Calculated properties

We ran MACE-MPA-0 (machine-learned potential) on P substituting for C (site 2 of 2) in Zr8C3N2 [C2/m] (1 in 6) and found that its substitution energy is 0.4 eV. We ran PET-MAD-S 1.6 (machine-learned potential) on P substituting for Se (10-fold site) in Sr2Bi2O2Se3 [C2/m] (1 in 9) and found that its substitution energy is 1.8 eV. When a substitutional copper impurity at the iron site (Cu_Fe) in KFeAs [#129] (1 in 8) is calculated with PBEsol, the substitution energy is 0.1 eV. We ran TM on a substitutional silicon impurity at the carbon site (Si_C) in Ti4Sn2CP [#164] (1 in 4) (remark: doubtful: it includes the strain energy of another functional's geometry) and found that its substitution energy is 1.9 eV. When Ga substituting for Mg in MgLaNO [Pca21] (1 in 8) is calculated with MACE-MPA-0 (machine-learned potential), the substitution energy is 1.8 eV. When Fe substituting for Cu in L12 PdCu3 [Pm-3m] (1 in 24) is calculated with PBEsol, the substitution energy is 0.4 eV. When a substitutional nickel impurity at the zinc site (Ni_Zn) in Zr4ZnN3 [#194] (1 in 6) is calculated with r2SCAN, the substitution energy is 0.8 eV. When Pb substituting for Sn in Pt2Sn3 [R-3c] (1 in 18) is calculated with r2SCAN, the substitution energy is 0.4 eV.